DFT results

HSE06 hybrid DFT predicts that a Pb substitutional on Sr (Pb_Sr) (site 2 of 2) in Ba3O7Sr4 [Immm] (substitution level 1/8) has a substitution energy of 3.6 eV.
DFT (PBEsol) gives a vanadium substitutional on Nb (site 3 of 6) in HfMoN8Nb6 [Pmm2] (substitution level 1/12) a substitution energy of 0.4 eV.
DFT (PBEsol) gives a Zr substitutional on Nb (Zr_Nb) in C3HfNb2 [P-3m1] (substitution level 1/8) a substitution energy of -0.6 eV.
DFT (PBEsol) predicts that a N substitutional on C (N_C) (next to 4 Ta and 2 W) in C6Ta5W [C2/m] (substitution level 1/18) (remark: doubtful) has a substitution energy of -0.9 eV.
SevenNet-l3i5 (machine-learned potential) gives a B substitutional on N (B_N) in C5N3Zr8 [R-3m] (substitution level 1/6) a substitution energy of 2.5 eV.
HSE06 hybrid DFT predicts that a La substitutional on Ba (La_Ba) in Ba3Cr2S6 [R-3c] (substitution level 1/12) (remark: not the ground state; doubtful: it includes the strain energy of another functional's geometry) has a substitution energy of -1.0 eV.
DFT (PBEsol) predicts that a Mg substitutional on Co (Mg_Co) in C15 Co2Ti [Fd-3m] (substitution level 1/16) has a substitution energy of 1.8 eV.
DFT (PBEsol) predicts that a Sb substitutional on Ti (Sb_Ti) in rubidium hexabromotitanate(IV) [Fm-3m] (substitution level 1/4) has a substitution energy of 3.6 eV.
HSE06 hybrid DFT predicts that S substituting for Te (next to 1 Ag and 3 Ga) in AgGaTe2 [R3m] (1 in 14) has a substitution energy of 0.3 eV.
r2SCAN meta-GGA gives a Pt substitutional on Cd (Pt_Cd) in stannite-type CdCu2GeTe4 (substitution level 1/4) a substitution energy of 1.1 eV.
PET-OMat-S (machine-learned potential) gives a Cd substitutional on Ag (Cd_Ag) in AgAu2Pd5 [Pbam] (substitution level 1/4) a substitution energy of -0.9 eV.
AM05 predicts that a Ga substitutional on Ge (Ga_Ge) (site 1 of 2) in Ge3Hf3N8 [C2] (substitution level 1/6) (remark: doubtful: it includes the strain energy of another functional's geometry) has a substitution energy of 0.6 eV.
DFT (PBEsol) gives a Ga substitutional on Au (Ga_Au) (13-fold site) in Au4Ni3 [I4/mmm] (substitution level 1/20) a substitution energy of -0.9 eV.
DFT (PBEsol) predicts that a Sn substitutional on Ti (Sn_Ti) in D022 titanium trialuminide (substitution level 1/9) has a substitution energy of 2.9 eV.
r2SCAN meta-GGA gives a Li substitutional on Mg (Li_Mg) in Au3CuMg [C2/c] (substitution level 1/6) a substitution energy of 0.1 eV.
SevenNet-l3i5 (machine-learned potential) predicts that an As substitutional on S (As_S) (2-fold site) in sodium metathioborate [R-3c] (substitution level 1/24) has a substitution energy of 2.0 eV.
r2SCAN meta-GGA predicts that a Sr substitutional on Ba (Sr_Ba) (next to 4 Ag and 3 Cu) in AgBa2Cu [Pmc2_1] (substitution level 1/16) has a substitution energy of -0.1 eV.
r2SCAN+rVV10 predicts that a vanadium substitutional on Sc in 2H-CuO2Sc (substitution level 1/8) (remark: doubtful: the run may have ended in a false, metastable or unconverged electronic or spin state) has a substitution energy of 3.4 eV.
r2SCAN meta-GGA predicts that an As substitutional on Cu (As_Cu) in CdCu2S4Si [Pmn2_1] (substitution level 1/8) has a substitution energy of 2.8 eV.
PET-MAD-S 1.6 (machine-learned potential) predicts that a Lu substitutional on Sc (Lu_Sc) in scandium disilicide [C2/c] (substitution level 1/16) has a substitution energy of 0.0 eV.
r2SCAN+D4 gives In substituting for Si in tetragonal SiS2 [I-42d] (1 in 16) a substitution energy of 1.9 eV.
HSE06 hybrid DFT predicts that an O substitutional on N (O_N) (site 1 of 3) in Al5InN3P3 [P3m1] (substitution level 1/12) (remark: doubtful: it includes the strain energy of another functional's geometry) has a substitution energy of -1.6 eV.
PET-OMAD-S+D3(BJ) (machine-learned potential) gives a P substitutional on Te (P_Te) (site 1 of 5) in Cd4STe5Zn2 [Cm] (substitution level 1/15) a substitution energy of 0.9 eV.
r2SCAN+SOC predicts that Y substituting for Sr in SrIrZn2 [R3m] (1 in 8) (remark: doubtful: it includes the strain energy of another functional's geometry) has a substitution energy of -0.5 eV.